First-principles data

calcium iron rhodium oxide (Ca3FeRhO6) [R-3c] by r2SCAN+U → mean net atomic charge of Ca from Bader analysis 1.58 e, mean net atomic charge of Fe from Bader analysis 1.77 e, mean net atomic charge of Rh from Bader analysis 1.23 e, mean net atomic charge of O from Bader analysis -1.29 e
K2NiF4-type calcium orthogermanate [I4/mmm] by r²SCAN → mean net atomic charge of Ca from Bader analysis 1.59 e, mean net atomic charge of Ge from Bader analysis 2.57 e, mean net atomic charge of O from Bader analysis -1.44 e
cesium lithium protactinium selenide (Cs2LiPa2Se6) [C2/m] by r2SCAN+rVV10 → mean net atomic charge of Cs from Bader analysis 0.80 e, mean net atomic charge of Li from Bader analysis 0.91 e, mean net atomic charge of Pa from Bader analysis 2.15 e, mean net atomic charge of Se from Bader analysis -1.14 e
La3PS2 [P-3m1] by r2SCAN+rVV10 → mean net atomic charge of La from Bader analysis 1.63 e, mean net atomic charge of P from Bader analysis -1.82 e, mean net atomic charge of S from Bader analysis -1.53 e
ScNi3Si2 [P6/mmm] by r²SCAN → mean net atomic charge of Sc from Bader analysis 1.66 e, mean net atomic charge of Ni from Bader analysis -0.62 e, mean net atomic charge of Si from Bader analysis 0.10 e
potassium lead mercury fluoride (K2PbHgF8) [P2/m] by r²SCAN → mean net atomic charge of K from Bader analysis 0.91 e, mean net atomic charge of Pb from Bader analysis 2.49 e, mean net atomic charge of Hg from Bader analysis 1.29 e, mean net atomic charge of F from Bader analysis -0.70 e
K2HgHCl5 [Cmc21] by r2SCAN+rVV10 → mean net atomic charge of K from Bader analysis 0.86 e, mean net atomic charge of Hg from Bader analysis 0.93 e, mean net atomic charge of H from Bader analysis 0.40 e, mean net atomic charge of Cl from Bader analysis -0.61 e
Y6AsP2S3 [C2/m] by r²SCAN → mean net atomic charge of Y from Bader analysis 1.80 e, mean net atomic charge of As from Bader analysis -1.92 e, mean net atomic charge of P from Bader analysis -2.04 e, mean net atomic charge of S from Bader analysis -1.60 e
La3Co2Ge7 [Cmmm] by r²SCAN → mean net atomic charge of La from Bader analysis 1.45 e, mean net atomic charge of Co from Bader analysis -0.39 e, mean net atomic charge of Ge from Bader analysis -0.51 e
K2TaI2Br4 [P-1] by r2SCAN+rVV10 → mean net atomic charge of K from Bader analysis 0.87 e, mean net atomic charge of Ta from Bader analysis 1.96 e, mean net atomic charge of I from Bader analysis -0.58 e, mean net atomic charge of Br from Bader analysis -0.63 e
K2Sb4O7 [C2/c] by r²SCAN → mean net atomic charge of K from Bader analysis 0.85 e, mean net atomic charge of Sb from Bader analysis 1.88 e, mean net atomic charge of O from Bader analysis -1.32 e
Al4C2SeS [I-4] by r²SCAN → mean net atomic charge of Al from Bader analysis 2.31 e, mean net atomic charge of C from Bader analysis -2.96 e, mean net atomic charge of Se from Bader analysis -1.63 e, mean net atomic charge of S from Bader analysis -1.69 e